Compound & Space group & measured & Functional & Result \\
\hline
LuVO3 & Pnma & - & r2SCAN+U & rms displacement along one axis at 298 K (Lu) 0.065 Å; rms displacement along one axis at 298 K (V) 0.056 Å; rms displacement along one axis at 298 K (O) 0.073 Å \\
wurtzite aluminium nitride & - & spontaneous polarisation = 5.5 μC/cm² (wurtzite, along c, magnitude, from stacking fault potential, uncertainty 0.032, electron holography) & r²SCAN & spontaneous polarisation 135 μC/cm²; switching barrier upper bound 119 meV/atom; polar well depth upper bound 112 meV/atom; ideal switching field upper bound 37.7 MV/cm; non-polar reference's energy above the crystal 112 meV/atom \\